{"compound": "Mg2Zn5STe6", "space_group": "R3m", "system": "neutral Te vacancy (site 6 of 6), 42-atom cell", "method": "HSE06", "average nearest-neighbor outward relaxation at the defect site [Å]": -0.095, "largest atomic shift in the host crystal [Å]": 1.160}
{"compound": "P4Ru6Zr", "space_group": "P-6m2, No. 187", "system": "V_Ru[0] (4-fold site), 33 atoms per supercell, pure elements as reference", "method": "r2SCAN", "energy of formation [eV]": 1.46}
{"compound": "In2Pt", "space_group": "Fm-3m, No. 225", "method": "N12", "near-Fermi-level density of states (DOS, window half-width ≈ 0.4 eV) [states/eV per atom]": 0.417}
{"compound": "BaMg2O14Si4Sr3", "space_group": "Cm, No. 8", "method": "SevenNet-0 (machine-learned potential)", "formation energy per atom [eV per atom]": -3.02}